Calculated properties

Task: estimate the r2SCAN meta-GGA result for Tl2LiSbO6 (R3, #146).
Answer: theoretical min. direct gap (incl. SOC) 1.09 eV

Q: What does r2SCAN meta-GGA give for Ga2HgSeS3 (P1, #1)?
A: The theoretical min. direct gap (incl. SOC) is 1.80 eV.

Q: What does r2SCAN+rVV10 give for Rb3Ge2I7 (I4/mmm, #139)?
A: The theoretical min. direct gap (incl. SOC) is 0.75 eV.

Task: estimate the r2SCAN+rVV10 result for Ba2I3Br (C2/m).
Answer: theoretical min. direct gap (incl. SOC) 4.04 eV

Q: What does r2SCAN+rVV10 give for CuAg3I4 (I-42m, #121)?
A: The theoretical min. direct gap (incl. SOC) is 1.34 eV.

Q: What does r2SCAN+rVV10 give for AuRb6Br2Cl3 (C2/m, #12)?
A: The theoretical min. direct gap (incl. SOC) is 3.69 eV.

Q: What does r2SCAN meta-GGA give for KPb2NpO6 (C2/m)?
A: The theoretical min. direct gap (incl. SOC) is 1.08 eV.

Q: What does r2SCAN+rVV10 give for TlH2I4 (P1)?
A: The theoretical min. direct gap (incl. SOC) is 1.37 eV.

Q: What does r2SCAN+rVV10 give for Ba4SnP4 (P42/nmc)?
A: The theoretical min. direct gap (incl. SOC) is 0.61 eV.

Task: estimate the r2SCAN+rVV10 result for SnCa2Na4P4 (Cc, #9).
Answer: theoretical min. direct gap (incl. SOC) 1.12 eV

Task: estimate the r2SCAN meta-GGA result for NbUAgO6 (P-31c, #163).
Answer: theoretical min. direct gap (incl. SOC) 1.24 eV

Task: estimate the r2SCAN+rVV10 result for C6H6O6U (Pnnm).
Answer: theoretical min. direct gap (incl. SOC) 2.42 eV

Q: What does r2SCAN meta-GGA give for thallium dihydrogen phosphate (P2_1/c, #14)?
A: The theoretical min. direct gap (incl. SOC) is 4.49 eV.

Q: What does r2SCAN+rVV10 give for K2Bi8Se13 (C2/m)?
A: The theoretical min. direct gap (incl. SOC) is 0.68 eV.
Experiment gives K2Bi8Se13 (β, P21/m) a band gap of 0.59 eV (298 K).

Q: What does r2SCAN meta-GGA give for La2Te4SO14 (P-1, #2)?
A: The theoretical min. direct gap (incl. SOC) is 3.90 eV.

Q: What does r2SCAN+rVV10 give for Hg2LiKI6 (R-3, #148)?
A: The theoretical min. direct gap (incl. SOC) is 2.26 eV.